Simulation summary

compound & case & method & remark & result \\
\hline
Ta(NMe2)5 adsorbed on bare CoSi2(111), ending in a Si-Co-Si trilayer & coverage 0.91 per nm², intact & vdW-DF2 & not checked against measurements; at best metastable, as a reacted form is lower in r2SCAN+rVV10 & adsorption energy E$_{ads}$ (negative = exothermic) -0.38 eV \\
SiMe2(NMe2)2 adsorbed on a free monolayer of WSe2 & coverage 0.66 per nm², intact & ωB97M-V//r2SCAN+rVV10 & not checked against measurements & adsorption energy E$_{ads}$ (negative = exothermic) -0.65 eV \\
Si-terminated IrSi(011) slab (axes b < a < c) carrying adsorbed SiF$_4$ & - & rev-vdW-DF2 & this method missed its lab check & E$_{ads}$ (negative if bound) -0.24 eV; formation energy taking HF(g), SiH$_4$(g) and H$_2$(g) as reference states -5.39 eV \\
SiH3(NMe2) adsorbed on chlorinated rutile TiO2(110), with 2.6 terminal Cl and 2.6 bridging Cl per nm² & coverage 0.87 per nm², intact & rev-vdW-DF2//r2SCAN+rVV10 & not checked against measurements; depends on the slab's thickness; at best metastable, as a reacted form is lower in r2SCAN+rVV10 & adsorption energy E$_{ads}$ (negative = exothermic) -0.83 eV \\
CH$_2$F$_2$ on the bare p(2×2)-reconstructed Si(100) surface with buckled dimers & coverage 0.85 per nm², intact & r2SCAN+rVV10 & this method missed its lab check & adsorption energy E$_{ads}$ (negative = exothermic) -0.32 eV \\
AlCl3 on fluorinated cubic bixbyite Y2O3(111) with F_br at 3.1 nm⁻² & coverage 0.52 per nm², intact & RPA@PBEsol//r2SCAN+rVV10 & not checked against measurements; counts from the monomer, though the vapour can be largely dimers & adsorption energy E$_{ads}$ (negative = exothermic) -3.36 eV \\
CH$_3$CH$_2$CH$_2$N(CH$_3$)CH$_3$ on the Ni/Si-terminated (111) surface of NiSi & - & optB88-vdW//rev-vdW-DF2 & the same calculation in rev-vdW-DF2 missed its lab check & E$_{ads}$ (negative if bound) -1.52 eV; formation energy taking CH$_4$(g), NH$_3$(g) and H$_2$(g) as reference states 2.31 eV \\
BCl$_3$ on the bare rhodium (111) surface & coverage 1.01 per nm², intact & r2SCAN+rVV10 & this method missed its lab check; at best metastable, as a reacted form is lower in r2SCAN+rVV10 & adsorption energy E$_{ads}$ (negative = exothermic) -1.75 eV \\
SiHCl$_3$ on the (110) surface of tungsten & - & optB88-vdW//rev-vdW-DF2 & the same calculation in rev-vdW-DF2 missed its lab check; some starts fell apart, so it may be short-lived & E$_{ads}$ (negative if bound) -0.58 eV; formation energy taking HCl(g), SiH$_4$(g) and H$_2$(g) as reference states -3.08 eV \\
TiCl$_4$ adsorption complex on an isolated two-dimensional WS$_2$ single layer & coverage 0.72 per nm², intact & RPA@PBEsol//r2SCAN+rVV10 & not checked against measurements & adsorption energy E$_{ads}$ (negative = exothermic) -0.39 eV \\
Pt(MeCp)Me3 adsorbed on hydroxylated monoclinic ZrO2(-111), with 4.5 bridging OH per nm² & coverage 0.75 per nm², intact & rev-vdW-DF2//r2SCAN+rVV10 & not checked against measurements & adsorption energy E$_{ads}$ (negative = exothermic) -0.76 eV \\
Ni(iPr-dad)2 adsorbed on Ni-terminated δ-Ni2Si(100) (axes b < a < c) & iPr-dad: 1,4-diisopropyl-1,4-diazabutadiene & optB88-vdW//rev-vdW-DF2 & the same calculation in rev-vdW-DF2 missed its lab check & E$_{ads}$ (negative if bound) -2.31 eV; formation energy referenced to solid Ni and gas-phase CH$_4$, NH$_3$ and H$_2$ 13.09 eV \\
CH$_2$F$_2$ on NH-terminated TiN(111), with 1 ML NH in the next-layer N sites & coverage 1.08 per nm², intact & r2SCAN+rVV10 & not checked against measurements; an idealized termination & adsorption energy E$_{ads}$ (negative = exothermic) -0.26 eV \\
NH$_3$ on the clean wurtzite ZnO(10$\bar{1}$0) surface & coverage 0.75 per nm², intact & rev-vdW-DF2//r2SCAN+rVV10 & - & adsorption energy E$_{ads}$ (negative = exothermic) -1.35 eV \\
SiMe3(NHSiMe3) adsorbed on bare amorphous InGaZnO4 & coverage 0.86 per nm², intact & r2SCAN+rVV10 & not checked against measurements; one small patch, and a learned potential made the glass; a bond of the surface opens & adsorption energy E$_{ads}$ (negative = exothermic) -2.25 eV \\
HfCp(NMe2)3 adsorbed on Si0.5Ge0.5(100)-(2×1), with one H on each dimer atom & coverage 0.82 per nm², intact & RPBE-D3//r2SCAN+rVV10 & not checked against measurements; one random arrangement of the alloy & adsorption energy E$_{ads}$ (negative = exothermic) -0.64 eV \\
acetic acid adsorbed on amorphous SiO2 with 4.1 F per nm² & coverage 0.69 per nm², intact & ωB97M-V//r2SCAN+rVV10 & not checked against measurements; one small patch, and a learned potential made the glass; the surface is metastable, as it has a lower form & adsorption energy E$_{ads}$ (negative = exothermic) -0.70 eV \\
Mo/N-terminated β-Mo$_2$N(001) with adsorbed CH$_3$Cl & - & RPBE//rev-vdW-DF2 & the same calculation in rev-vdW-DF2 missed its lab check & E$_{ads}$ (negative if bound) -0.12 eV; formation energy taking CH$_4$(g), HCl(g) and H$_2$(g) as reference states 0.81 eV \\
TiCl$_4$ adsorbed on the bare a-HfO$_2$ surface (a = amorphous) & coverage 0.84 per nm², intact & ωB97M-V//r2SCAN+rVV10 & not checked against measurements; partly dissociated, with a bond stretched by over 18%; one small patch, and a learned potential made the glass & adsorption energy E$_{ads}$ (negative = exothermic) -3.38 eV \\
adsorption system of TaBr$_5$ on hydroxylated Al$_2$O$_3$(0001) (α phase), 15.3 bridging OH nm^-2 & coverage 0.73 per nm², intact & HSE06-D3//r2SCAN+rVV10 & not checked against measurements; at best metastable, as a reacted form is lower in r2SCAN+rVV10; a bond of the surface opens & adsorption energy E$_{ads}$ (negative = exothermic) -1.57 eV \\
atomic Cl adsorbed on bare 4H-SiC(11-20) & coverage 0.93 per nm² & RPBE-D3//r2SCAN+rVV10 & the same calculation in r2SCAN+rVV10 missed its lab check & adsorption energy E$_{ads}$ (negative = exothermic) -3.31 eV; adsorption energy using one-half the total energy of free Cl$_2$ as the zero -2.01 eV \\
CF$_2$O on the (111) surface of copper & - & RPBE//rev-vdW-DF2 & the same calculation in rev-vdW-DF2 missed its lab check & E$_{ads}$ (negative if bound) 0.10 eV; formation energy relative to H$_2$O(g), CH$_4$(g), HF(g) and H$_2$(g) 3.09 eV \\
AlEt3 adsorbed on β-Si3N4(0001) with 6.0 OH and 6.0 NH per nm² & coverage 0.67 per nm², intact & HSE06-D3//r2SCAN+rVV10 & not checked against measurements; counts from the monomer, though the vapour can be largely dimers; the surface is metastable, as it has a lower form & adsorption energy E$_{ads}$ (negative = exothermic) -1.31 eV \\
NO adsorbed on a free monolayer of MoS2 & coverage 0.72 per nm², intact & r2SCAN+rVV10 & not checked against measurements & adsorption energy E$_{ads}$ (negative = exothermic) -0.13 eV \\